Computed values

[r2SCAN with spin–orbit coupling] C₁₃H₁₄Cl₂SiZr [P1̄]: r2SCAN band gap with spin-orbit coupling = 2.95 eV
[DFT (r2SCAN)] MnGeOSe [P2₁/c]: m* of holes at 17° from the a-axis = 0.73 m_0, hole effective mass along [010] = 2.4 m_0, hole effective mass at 17° from the c* axis = 3.3 m_0